transition-state theory on r²SCAN+rVV10 predicts that the reaction [C11H19O2]* + HfCp(NMe2)3 → NMe2* + [C11H19O2]Hf(C5H5)(NMe2)2* (HfCp(NMe2)3 = (cyclopentadienyl)tris(dimethylamido)hafnium) at a full inhibitor layer of 2,2,6,6-tetramethyl-3,5-heptanedione (enol) (bound by Hthd → C11H19O2* + ½ H2; 1.9 per nm²) on clean (0001) facet of Ru (1.57 nm² surface unit cell, gas-phase pressure of 10 Pa) (remark: not checked against measurements; from a constrained structure, not a true saddle; with estimated vibrations) has a log10 of the attempt frequency for reaction from the adsorbed state in s⁻¹ at 250 °C of 8.4 and a log10(k/s⁻¹) from the adsorbed state at 250 °C of -18.6. transition-state theory on r²SCAN+rVV10 gives the reaction MoCl5 → MoCl4* + Cl* at a full inhibitor layer of aniline (bound by aniline + OH* → C6H6N* + H2O; 3.9 per nm²), less one molecule per cell, on amorphous Ta$_{2}$O$_{5}$ surface bearing 4.7 OH groups per nm² (1.27 nm² surface unit cell, gas-phase pressure of 10 Pa) (remark: not checked against measurements; an unconfirmed saddle; one patch of a glass that a learned potential made; the adsorbed precursor is ionized, so this holds only at about one per cell; the slab has a lower form; with estimated vibrations) a log10 of the attempt frequency for reaction from the adsorbed state in s⁻¹ at 400 °C of 12.0 and a log10(k/s⁻¹) from the adsorbed state at 400 °C of 7.3. transition-state theory on r²SCAN+rVV10 predicts that the reaction Hacac → acac* + H* (by O-H scission; Hacac = acetylacetone (enol)) on bare W(110) (1.13 nm² cell, gas at 10 Pa) (remark: this method missed its lab check on sticking probabilities; with estimated vibrations) has a log10 of the attempt frequency for reaction from the adsorbed state in s⁻¹ at 250 °C of 13.2 and a log10(k/s⁻¹) from the adsorbed state at 250 °C of 4.5. transition-state theory on r²SCAN+rVV10 predicts that the reaction MoF6 → MoF5* + F* at a full inhibitor layer of trimethoxy(propyl)silane (bound by Si(nPr)(OMe)3 + H* → SiC5H13O2* + CH4O; 2.8 per nm²) on amorphous SiO2 with 4.1 OH per nm² (1.45 nm² cell, gas at 10 Pa) (remark: not checked against measurements; an inhibitor lifts off the surface, over an unknown barrier; an unconfirmed saddle; includes a rearrangement of the surface; one patch of a glass that a learned potential made; the slab has a lower form; with estimated vibrations) has a log10 of the attempt frequency for reaction from the adsorbed state in s⁻¹ at 400 °C of 12.4 and a log10(k/s⁻¹) from the adsorbed state at 400 °C of 1.9. transition-state theory on r²SCAN+rVV10 gives the reaction Mo(CO)6 → MoC6O6(NH2)* (in which the surface's Si-N bond parts, with what it took from the surface in brackets) at a full inhibitor layer of butanoic acid (bound by nPrCOOH + NH2* → C4H7O2* + NH3; 4.3 per nm²) on amorphous Si$_{3}$N$_{4}$ with surface densities of 4.3 NH$_{2}$ and 4.3 NH per nm² (1.16 nm² surface unit cell, gas-phase pressure of 10 Pa) (remark: not checked against measurements; an unconfirmed saddle; its edge-sharing tetrahedra may be unusually reactive; one patch of a glass that a learned potential made; the slab has a lower form; with estimated vibrations) a log10 of the attempt frequency for reaction from the adsorbed state in s⁻¹ at 250 °C of 12.2 and a log10(k/s⁻¹) from the adsorbed state at 250 °C of -9.6. transition-state theory on r²SCAN+rVV10 predicts that the reaction [C6H6N]* + MoCl5 → Cl* + [C6H6N]MoCl4 at a full inhibitor layer of aniline (bound by aniline + OH* → C6H6N* + H2O; 4.2 per nm²), less one molecule per cell, on amorphous HfO$_{2}$ surface bearing 6.7 OH groups per nm² (1.19 nm² surface unit cell, gas-phase pressure of 10 Pa) (remark: not checked against measurements; one patch of a glass that a learned potential made; with estimated vibrations) has a log10 of the attempt frequency for reaction from the adsorbed state in s⁻¹ at 400 °C of 14.3 and a log10(k/s⁻¹) from the adsorbed state at 400 °C of 6.2. transition-state theory on r²SCAN+rVV10 predicts that the reaction Si-H* + SiCl4 → Si-SiCl3* + HCl on H–Si(110) (every top-layer Si singly H-terminated) (1.25 nm² surface unit cell, gas-phase pressure of 10 Pa) (remark: this method missed its lab check on sticking probabilities; with estimated vibrations) has a log10 of the attempt frequency for reaction from the adsorbed state in s⁻¹ at 250 °C of 11.9 and a log10(k/s⁻¹) from the adsorbed state at 250 °C of -14.9. transition-state theory on r²SCAN+rVV10 predicts that the reaction [C5H7O2]* + Ru(EtCp)2 → EtCp* + [C5H7O2]Ru(EtCp)* (Ru(EtCp)2 = bis(ethylcyclopentadienyl)ruthenium) at a full inhibitor layer of acetylacetone (enol) (bound by Hacac → C5H7O2* + ½ H2; 3.4 per nm²), less one molecule per cell, on clean TiN (100) facet (1.78 nm² surface unit cell, gas-phase pressure of 10 Pa) (remark: not checked against measurements; a structure isn't fully relaxed; from a constrained structure, not a true saddle; its electronic state is in doubt; with estimated vibrations) has a log10 of the attempt frequency for reaction from the adsorbed state in s⁻¹ at 250 °C of 13.5 and a log10(k/s⁻¹) from the adsorbed state at 250 °C of -30.3. transition-state theory on r²SCAN+rVV10 gives the reaction O-H* + Ru(tmm)(CO)3 → O-Ru(CO)3(tmm·H)* (Ru(tmm)(CO)3 = tricarbonyl(trimethylenemethane)ruthenium) at a full inhibitor layer of aniline (bound by aniline + OH* → C6H6N* + H2O; 4.2 per nm²), less one molecule per cell, on Cu2O(100) with 5.6 bridging OH per nm² (a model of copper's native oxide) (1.43 nm² cell, gas at 10 Pa) (remark: not checked against measurements; from a constrained structure, not a true saddle; with estimated vibrations) a log10 of the attempt frequency for reaction from the adsorbed state in s⁻¹ at 250 °C of 12.9 and a log10(k/s⁻¹) from the adsorbed state at 250 °C of -4.0. transition-state theory on r²SCAN+rVV10 predicts that the reaction O-H* + MoCl5 → O-MoCl4* + HCl at a full inhibitor layer of aniline (bound by aniline + OH* → C6H6N* + H2O; 2.7 per nm²) on amorphous TiO$_{2}$ surface bearing 4.1 OH groups per nm² (1.46 nm² surface unit cell, gas-phase pressure of 10 Pa) (remark: not checked against measurements; from a constrained structure, not a true saddle; its electronic state is in doubt; one patch of a glass that a learned potential made; the products lie above the transition state; with estimated vibrations) has a log10 of the attempt frequency for reaction from the adsorbed state in s⁻¹ at 400 °C of 13.2 and a log10(k/s⁻¹) from the adsorbed state at 400 °C of 5.1. transition-state theory on r²SCAN+rVV10 predicts that the reaction O-[C4H12NSi]* + MoCl5 → O-MoCl4* + [C4H12NSi]Cl at a full inhibitor layer of bis(dimethylamino)dimethylsilane (bound by SiMe2(NMe2)2 + H* → SiC4H12N* + C2H7N; 1.9 per nm²) on OH-terminated disordered RuO$_{2}$ layer on Ru(0001) at 3.8 OH/nm², modelling native ruthenium oxide (1.57 nm² surface unit cell, gas-phase pressure of 10 Pa) (remark: not checked against measurements; a structure isn't fully relaxed; an upper limit; from a constrained structure, not a true saddle; its electronic state is in doubt; one patch of a glass that a learned potential made; the adsorbed precursor is ionized, so this holds only at about one per cell; the true top may be higher; with estimated vibrations) has a log10 of the attempt frequency for reaction from the adsorbed state in s⁻¹ at 400 °C of 11.0 and a log10(k/s⁻¹) from the adsorbed state at 400 °C of -7.1. transition-state theory on r²SCAN+rVV10 gives the reaction MoCl5 → MoCl5* (between the inhibitors) at a full inhibitor layer of pivalic acid (bound by tBuCOOH → C5H9O* + O* + ½ H2; 2.6 per nm²) on bare Mo(110) (1.54 nm² cell, gas at 10 Pa) (remark: not checked against measurements; from a constrained structure, not a true saddle; the adsorbed precursor is ionized, so this holds only at about one per cell; the top may be a constrained point on the way into the layer; with estimated vibrations) a log10 of the attempt frequency for reaction from the adsorbed state in s⁻¹ at 400 °C of 12.4 and a log10(k/s⁻¹) from the adsorbed state at 400 °C of 10.5. transition-state theory on r²SCAN+rVV10 gives the reaction Hf(OtBu)4 → Hf(OtBu)3* + OtBu* (Hf(OtBu)4 = tetrakis(tert-butoxo)hafnium) on hydroxylated m-ZrO$_{2}$($\bar{1}$11) with 4.5 × 10¹⁴ bridging OH/cm² (1.33 nm² surface unit cell, gas-phase pressure of 10 Pa) (remark: this method missed its lab check on sticking probabilities; a lower path may exist; crowded by its periodic images; includes a rearrangement of the surface; the saddle may be that of another motion; with estimated vibrations) a log10 of the attempt frequency for reaction from the adsorbed state in s⁻¹ at 250 °C of 13.5 and a log10(k/s⁻¹) from the adsorbed state at 250 °C of 3.7. transition-state theory on r²SCAN+rVV10 predicts that the reaction O-H* + GeCl4 → O-GeCl3* + HCl on amorphous Si2N2O with 1.7 NH2, 3.4 OH and 3.4 NH per nm² (1.18 nm² cell, gas at 10 Pa) (remark: this method missed its lab check on sticking probabilities; includes a surface proton's move; its edge-sharing tetrahedra may be unusually reactive; one patch of a glass that a learned potential made; the slab has a lower form; with estimated vibrations) has a log10 of the attempt frequency for reaction from the adsorbed state in s⁻¹ at 250 °C of 12.6 and a log10(k/s⁻¹) from the adsorbed state at 250 °C of 6.0. transition-state theory on r²SCAN+rVV10 predicts that the reaction Ru(tmm)(CO)3 → C7H5O3Ru* + H* (by C-H scission, and then H2O leaves to the gas; Ru(tmm)(CO)3 = tricarbonyl(trimethylenemethane)ruthenium) at a full inhibitor layer of acetylacetone (enol) (bound by Hacac + OH* → C5H7O2* + H2O; 2.8 per nm²) on wurtzite CoO(0001) with 5.7 bridging OH per nm² (a model of cobalt's native oxide) (1.40 nm² cell, gas at 10 Pa) (remark: not checked against measurements; with estimated vibrations) has a log10 of the attempt frequency for reaction from the adsorbed state in s⁻¹ at 250 °C of 12.9 and a log10(k/s⁻¹) from the adsorbed state at 250 °C of -6.3. transition-state theory on r²SCAN+rVV10 gives the reaction N-H* + MoO2Cl2 → N-MoOCl2(OH)* on AlN(0001) with a mixed 3:1 NH$_{2}$:NH$_{3}$ termination, one group on every top Al atom (1.00 nm² surface unit cell, gas-phase pressure of 10 Pa) (remark: this method missed its lab check on sticking probabilities; a higher saddle may lie on the way; includes a surface proton's move; other bonds change too; the polar slab has an unscreened field; with estimated vibrations) a log10 of the attempt frequency for reaction from the adsorbed state in s⁻¹ at 250 °C of 13.3 and a log10(k/s⁻¹) from the adsorbed state at 250 °C of 9.6. transition-state theory on r²SCAN+rVV10 predicts that the reaction [C5HF6O2]* + Ru(EtCp)2 → EtCp* + [C5HF6O2]Ru(EtCp)* (Ru(EtCp)2 = bis(ethylcyclopentadienyl)ruthenium) at a full inhibitor layer of hexafluoroacetylacetone (enol) (bound by Hhfac → C5HO2F6* + ½ H2; 2.7 per nm²) on clean (111) facet of Cu (1.48 nm² surface unit cell, gas-phase pressure of 10 Pa) (remark: not checked against measurements; from a constrained structure, not a true saddle; with estimated vibrations) has a log10 of the attempt frequency for reaction from the adsorbed state in s⁻¹ at 250 °C of 13.9 and a log10(k/s⁻¹) from the adsorbed state at 250 °C of -24.9. transition-state theory on r²SCAN+rVV10 gives the reaction HfCl4 → HfCl3* + Cl* at a full inhibitor layer of acetylacetone (enol) (bound by Hacac → C5H7O2* + ½ H2; 2.7 per nm²), less one molecule per cell, on clean (0001) facet of Co (1.47 nm² surface unit cell, gas-phase pressure of 10 Pa) (remark: not checked against measurements; from a constrained structure, not a true saddle; with estimated vibrations) a log10 of the attempt frequency for reaction from the adsorbed state in s⁻¹ at 250 °C of 13.1 and a log10(k/s⁻¹) from the adsorbed state at 250 °C of 7.3. transition-state theory on r²SCAN+rVV10 predicts that the reaction O-H* + Hf(MeCp)2Me(OMe) → O-Hf(MeCp)2Me* + MeOH (Hf(MeCp)2Me(OMe) = methoxo(methyl)bis(methylcyclopentadienyl)hafnium) on amorphous Al2O3 with 7.2 OH per nm² (2.22 nm² cell, gas at 10 Pa) (remark: this method missed its lab check on sticking probabilities; a lower path may exist; includes a rearrangement of the surface; one patch of a glass that a learned potential made; the slab has a lower form; with estimated vibrations) has a log10 of the attempt frequency for reaction from the adsorbed state in s⁻¹ at 250 °C of 14.2 and a log10(k/s⁻¹) from the adsorbed state at 250 °C of 7.3.